Calculated properties

At the DFT-PBEsol level, Ba1 Li1 Pb1 Sn1 in Cmcm shows a ρ(300 K) of 41 μΩ·cm.
At the DFT-r2SCAN level, Sc2WO6 in P-31m shows an E$_{form}$ of -3.1 eV atom⁻¹.